O3-NaVS₂; r²SCAN; crystallographic density Dx: 3.17 g/cm^3